DFT results

* trigonal PbSnS₂ (P3m1, no. 156): rev-vdW-DF2 computed band gap 0.87 eV; vs lab value: PbSnS2 (Pnma): optical gap 1.05 eV